bare α-Al2O3(0001), Cl atom (in Cl5W; bonded to W; one of 3 alike) of reacted WCl6 (split into Cl5OW (with O from the slab, on Al) and Cl (on Al)), coverage 0.73 per nm² by HSE06 ΔSCF on r2SCAN+rVV10 geometries (remark: not checked against measurements; other products may be lower; less sure, as electrons probably drifted into a level that the hole pulls down) → core-level Cl 2p3/2 binding-energy shift (relative to Cl bonded to W in gaseous WCl6) -1.07 eV
aminated (001) surface of monoclinic HfO₂ with 3.8 bridging NH₂ and 3.8 bridging OH groups per nm², Cl atom (bonded to Hf of the surface; accepting an H bond from N) of reacted Cl2 (split into Cl (on Hf) and Cl (on N)), at a coverage of 0.95/nm² by PBEsol ΔSCF on r2SCAN+rVV10 geometries (remark: not checked against measurements; the surface is metastable, as it has a lower form; other products may be lower) → core-level Cl 2p3/2 binding-energy shift (relative to Cl bonded to Cl in gaseous Cl2) -5.66 eV
clean Cu(100), Cl atom (bonded to Mo) of intact adsorbed MoO2Cl2, at a coverage of 0.99/nm² by PBEsol ΔSCF on r2SCAN+rVV10 geometries (remark: not checked against measurements; at best metastable, as a reacted form is lower; a charge-transfer final state, so the main line may lie higher) → core-level Cl 2p3/2 binding-energy shift (relative to Cl bonded to Mo in gaseous MoO2Cl2, after adding the adsorbate-free surface's work function) -3.39 eV
α-quartz SiO2(0001) with 9.7 geminal silanols per nm², Cl atom (bonded to Si; one of 2 alike) of intact adsorbed SiCl2, coverage 0.70 per nm² by HSE06 ΔSCF on r2SCAN+rVV10 geometries (remark: not checked against measurements) → core-level Cl 2p3/2 binding-energy shift (relative to Cl bonded to Si in gaseous SiCl2) -1.61 eV
Si(111) surface with each topmost Si atom capped by one OH, Cl atom (bonded to Hf; one of 4 alike) of intact adsorbed HfCl4, at a coverage of 0.87/nm² by PBEsol ΔSCF on r2SCAN+rVV10 geometries (remark: not checked against measurements; an idealized termination) → core-level Cl 2p3/2 binding-energy shift (relative to Cl bonded to Hf in gaseous HfCl4) -2.85 eV
pristine CoSi₂(111) terminated by a complete Si–Co–Si triple layer, Cl atom (bonded to Si and Co of the surface; one of 2 alike) of intact adsorbed SnCl4, at a coverage of 0.91/nm² by RPBE ΔSCF on r2SCAN+rVV10 geometries (remark: not checked against measurements; partly dissociated, with a bond stretched by over 18%; at best metastable, as a reacted form is lower) → core-level Cl 2p3/2 binding-energy shift (relative to Cl bonded to Sn in gaseous SnCl4, after adding the adsorbate-free surface's work function) -2.25 eV
clean Ta(110), Cl atom (bonded to 4 Ta of the surface; one of 2 alike) of the adsorbed product of the step TiCl3* → TiCl2* + Cl* (earlier: TiCl4 dissociates at its bond to Cl), at a coverage of 0.81/nm² by r2SCAN ΔSCF on r2SCAN+rVV10 geometries (remark: not checked against measurements; may be in another magnetic state; the product may have lower forms) → core-level Cl 2p3/2 binding-energy shift (relative to Cl bonded to Ti in gaseous TiCl4, after adding the adsorbate-free surface's work function) -1.24 eV, initial-state part of the Cl 2p3/2 shift (relative to Cl bonded to Ti in gaseous TiCl4, after adding the adsorbate-free surface's work function) 1.33 eV, final-state (screening) part of the Cl 2p3/2 shift (relative to Cl bonded to Ti in gaseous TiCl4, after adding the adsorbate-free surface's work function) -2.57 eV
fluorinated bixbyite In₂O₃(111) surface (3.4 bridging F/nm²), Cl atom (bonded to 2 In of the surface) of reacted SiMe3Cl (split into C3H9FSi (with F from the slab, with no bond to the surface) and Cl (on In)), at a coverage of 0.56/nm² by HSE06 ΔSCF on r2SCAN+rVV10 geometries (remark: not checked against measurements; other products may be lower) → core-level Cl 2p3/2 binding-energy shift (relative to Cl bonded to Si in gaseous SiMe3Cl) -1.23 eV
NH/TiN(111) (1 ML, bulk-continuation N sites), Cl atom (in Cl3Zr; bonded to Zr; accepting an H bond from N; one of 3 alike) of the adsorbed product of the step N-H* + ZrCl4 → N-ZrCl3* + HCl, at a coverage of 1.08/nm² by r2SCAN ΔSCF on r2SCAN+rVV10 geometries (remark: not checked against measurements; an idealized termination; the product may have lower forms) → core-level Cl 2p3/2 binding-energy shift (relative to Cl bonded to Zr in gaseous ZrCl4, after adding the adsorbate-free surface's work function) -5.07 eV, initial-state part of the Cl 2p3/2 shift (relative to Cl bonded to Zr in gaseous ZrCl4, after adding the adsorbate-free surface's work function) -3.34 eV, final-state (screening) part of the Cl 2p3/2 shift (relative to Cl bonded to Zr in gaseous ZrCl4, after adding the adsorbate-free surface's work function) -1.73 eV
hydroxylated monoclinic ZrO2(-111), with 4.5 bridging OH per nm², Cl atom (bonded to Si, and to Zr of the surface; one of 2 alike) of intact adsorbed SiHCl3, coverage 0.75 per nm² by HSE06 ΔSCF on r2SCAN+rVV10 geometries (remark: not checked against measurements; at best metastable, as a reacted form is lower; a bond of the surface opens) → core-level Cl 2p3/2 binding-energy shift (relative to Cl bonded to Si in gaseous SiHCl3) -3.33 eV
Ir(111)-(2×2)-O (θ = 1/4, fcc sites), Cl atom (in Cl3OW; bonded to W, and to Ir of the surface; one of 3 alike) of reacted WOCl4 (split into Cl3OW (on Ir and O) and Cl (on Ir)), at a coverage of 0.98/nm² by r2SCAN ΔSCF on r2SCAN+rVV10 geometries (remark: not checked against measurements; other products may be lower) → core-level Cl 2p3/2 binding-energy shift (relative to Cl bonded to W in gaseous WOCl4, after adding the adsorbate-free surface's work function) -1.60 eV, initial-state part of the Cl 2p3/2 shift (relative to Cl bonded to W in gaseous WOCl4, after adding the adsorbate-free surface's work function) 0.86 eV, final-state (screening) part of the Cl 2p3/2 shift (relative to Cl bonded to W in gaseous WOCl4, after adding the adsorbate-free surface's work function) -2.46 eV
hydroxylated wurtzite-phase ZnO(10-10) carrying 3.0 terminal and 3.0 bridging OH with 3.0 co-adsorbed H₂O per nm², Cl atom (bonded to Zn of the surface; accepting 2 H bonds from O) of reacted SiMe3Cl (split into C3H10OSi (with OH from the slab, with no bond to the surface) and Cl (on Zn)), at a coverage of 0.75/nm² by PBEsol ΔSCF on r2SCAN+rVV10 geometries (remark: not checked against measurements; other products may be lower) → core-level Cl 2p3/2 binding-energy shift (relative to Cl bonded to Si in gaseous SiMe3Cl) -1.94 eV
clean W(110), Cl atom (in Cl4W; bonded to W, and to W of the surface; one of 3 alike) of reacted WCl6 (split into Cl4W (on W) and 2 × Cl (on W)), at a coverage of 0.88/nm² by r2SCAN ΔSCF on r2SCAN+rVV10 geometries (remark: not checked against measurements; other products may be lower) → core-level Cl 2p3/2 binding-energy shift (relative to Cl bonded to W in gaseous WCl6, after adding the adsorbate-free surface's work function) -1.76 eV, initial-state part of the Cl 2p3/2 shift (relative to Cl bonded to W in gaseous WCl6, after adding the adsorbate-free surface's work function) 0.26 eV, final-state (screening) part of the Cl 2p3/2 shift (relative to Cl bonded to W in gaseous WCl6, after adding the adsorbate-free surface's work function) -2.02 eV